First-principles data

crystal, symmetry, method, result
LaGdO3, Pnma, r2SCAN, elastic constant (C11) 251 GPa; elastic constant (C12) 101 GPa; elastic constant (C13) 103 GPa; elastic constant (C22) 170 GPa; elastic constant (C23) 102 GPa; elastic constant (C33) 228 GPa
Bi₂F₈Ni, C2/m, r2SCAN+U+rVV10, elastic constant (C46) -2.8 GPa